According to HSE06, rhombohedral B5P3Sb2 [R3m] (+2% isotropic strain within the (0001) plane) has a calculated band-gap energy of 0.85 eV.